r2SCAN gives substitutional hydrogen on an oxygen site, H_O, in amorphous indium gallium zinc oxide (In:Ga:Zn = 3:2:1) (charge 0, with H bonded to Ga at 1.76 Å, In at 2.00 Å, In at 2.35 Å, and 2.55 Å from the nearest O) (remark: a learned potential made the glass) a q_Bader(H) of -0.48 e.

ωB97M-V//ωB97X-D3(BJ) predicts that dissociative electron attachment to gas-phase (CF3)2CHOH yielding F⁻ and CF3CH(CF2)OH (parent molecule: hexafluoroisopropanol) (remark: not checked against measurements) has a thermodynamic energy threshold E_thr at 0 K of 2.03 eV.

harmonic transition-state theory on rev-vdW-DF2 gives the reaction Ru(cyclo[CCHCHCHCH])(Cp)* → Ru(Cp)* + cyclo[CCHCHCHCH]* on Ru(0001) (remark: this method missed its lab check on barriers) a log10(k1/s⁻¹), forward step, T = 200 °C of 4.9, a log10(k1/s⁻¹), forward step, T = 300 °C of 6.3, a log10(k1/s⁻¹), forward step, T = 400 °C of 7.4 and a log10 of the reverse reaction rate per site in s⁻¹ at unit coverages and 300 °C of 9.4.

r2SCAN on r2SCAN+rVV10 geometries predicts that an m-HfO2 (-111) slab in vacuum (P21/c, 6 cation layers) (bare, doped with 1 Zr for Hf per 44 Å² cell, dopants in the second cation layer) (remark: not checked against measurements) has a solution energy (taking up monoclinic ZrO2 and giving off monoclinic HfO2) of 0.007 eV per Zr and a Δ(E_vac,near − E_vac,far) on doping (faces near to and far from the dopants) of -0.03 eV.